Calculated properties

Crystal; Space group; Case; Functional; Remark; Magnetic moment [μB per atom]; experiment
RhCoPt2 intermetallic; R-3m, no. 166; (11-20)-oriented surface, film 5.4 angstroms in thickness; HSEsol; -; 1.16; -
TiVO4 (titanium vanadium oxide); P21/m, no. 11; (010)-oriented surface, film 11.0 angstroms in thickness; r2SCAN; -; 0.17; -
Rb2MnHgCl6; R-3; -; HSE06; not the ground state; 0.50; -
Fe2HfF8 (iron hafnium fluoride); I-42m, no. 121; (110)-oriented surface, film 3.5 angstroms in thickness; PBEsol; doubtful: the cell isn't fully relaxed; 0.73; -
HNiOCl; R3m; (010) surface, 8.1 Å film; PBEsol; -; 0.50; -
MnCo3B2; Fmm2; (110) surface, 3.6 Å film; HSE03; -; 1.57; -
NpI3 (neptunium iodide); P63/m, no. 176; (0001)-oriented surface, film 9.1 angstroms in thickness; PBEsol; not the ground state; 1.00; -
CoNi2Zn intermetallic; R-3m, no. 166; -; vdW-DF2; -; 0.52; -
CmPd3; -; (111) surface slab, roughly 7 Å in thickness, zirconium in place of the outermost curium; HSE06; -; 0.59; -
VO2 (vanadium oxide); I4/m, no. 87; -; LDA; -; 0.33; -
Ti4VGa5 intermetallic; P4/mmm, no. 123; (110)-oriented surface, film 3.9 angstroms in thickness; r2SCAN; -; 0.61; -
FeCoNi2 intermetallic; P-3m1, no. 164; (11-20)-oriented surface, film 3.7 angstroms in thickness; r2SCAN+rVV10; -; 1.66; -
CoAl3; P-3m1; -; BLYP; -; 0.12; -
MnFePd3Ni3 intermetallic; Pmmm, no. 47; -; PBEsol; -; 1.18; -
Pb2FeTaO6 (lead iron tantalum oxide); I4/m, no. 87; -; HSE06; not the ground state; 0.50; -
SrCuCrAs2 (strontium copper chromium arsenide); I-4m2, no. 119; -; WC; -; 0.60; -
CoPt2Ni4 intermetallic; R3m, no. 160; (11-20)-oriented surface, film 5.2 angstroms in thickness; PBEsol; -; 0.77; -
BaUTe4 (barium uranium telluride); C2/m, no. 12; (100)-oriented surface, film 18.4 angstroms in thickness; PBEsol; -; 0.37; -
Mn2Au3Al intermetallic; P4mm, no. 99; -; MS-PBEl; -; 1.44; -
(100)-oriented USiSe surface; I4/mmm, no. 139; film 3.9 angstroms in thickness; PBEsol; -; 0.62; -
Ni; R-3m, no. 166; -; r2SCAN; -; 0.71; Ni (Fm-3m): saturation moment per atom 0.606 μB (extrapolated to 0 K)
VPt7; I4/mmm; (100) surface, 9.7 Å film; LDA; -; 0.07; -
elpasolite K2NaCrF6; -; -; N12; -; 0.30; -
VSiO3; C2/c, no. 15; -; HSE03; not the ground state; 0.60; -
Fe4Pt2Pd2Ni intermetallic; C2/m, no. 12; (100)-oriented surface, film 5.4 angstroms in thickness; PBEsol; -; 1.60; -
PtB (platinum boride); -; (100) surface slab, ~8 Å thick, outermost Pt replaced by Co; HSE12; -; 0.48; -
Pt8Ni intermetallic; I4/mmm, no. 139; (100)-oriented surface, film 4.1 angstroms in thickness; GAM; -; 0.06; -
CrMnAl intermetallic; I4mm, no. 107; (100)-oriented surface, film 5.7 angstroms in thickness; PBEsol; doubtful: the cell's symmetry or starting geometry may have kept it from a lower structure; 0.16; -
EuHCl; P4/nmm; -; LDA+U; -; 2.33; -
K2MoCl4Br2; C2/m, no. 12; -; HSE06; -; 0.22; -
NbRhSb (niobium rhodium antimonide); F-43m, no. 216; (110)-oriented surface, film 4.3 angstroms in thickness; r2SCAN; doubtful; 0.33; -
(001)-oriented gamma-MnO2 surface; C2/m, no. 12; film 19.6 angstroms in thickness; HISS; not the ground state; 1.00; -